DFT results

SiOCH, modeled as methylated amorphous SiO2 with 2.8 Si-CH3 and 1.4 OH per nm², reaction O-H* + Ru(PhEt)(Et-chd) → O-Ru(PhEt)(Et-chd·H)* (Ru(PhEt)(Et-chd) = (1-ethyl-1,4-cyclohexadiene)(ethylbenzene)ruthenium) at a full inhibitor layer of (dimethylamino)trimethylsilane (bound by SiMe3(NMe2) + H* → SiC3H9* + C2H7N; 0.7 per nm²), 10 Pa gas pressure, 1.45 nm² cell by transition-state theory on rev-vdW-DF2//r²SCAN+rVV10 (remark: not checked against measurements; a spectator ligand has slipped on or left its metal; one patch of a glass that a learned potential made; the slab may have a lower form; with estimated vibrations) -> log10 of the back-reaction rate constant in s⁻¹ at 250 °C 0.8
Ru(0001) (bare) against a-Si3N4 terminated by NH2 at 4.3 per nm² and NH at 4.3 per nm², initial uptake of bis(ethylcyclopentadienyl)ruthenium after the inhibitor diethyl disulfide (100 Pa; a full layer wherever it stays), precursor pressure of 10 Pa by transition-state theory on optB88-vdW//r²SCAN+rVV10 (no better than guessing on published processes) (remark: r2SCAN+rVV10 missed its lab check on sticking probabilities; first steps on ideal surfaces, not a film's selectivity; one patch of a glass that a learned potential made; the slab has a lower form; this approach missed its lab check on selectivity; uptake on Ru(0001) is rough; uptake on Si3N4 is rough) -> log10 of the uptake rate ratio of Ru(0001) to Si3N4 at 150 °C 15.3, log10 of the uptake rate ratio of Ru(0001) to Si3N4 at 250 °C 12.4, log10 of the uptake rate ratio of Ru(0001) to Si3N4 at 350 °C 10.4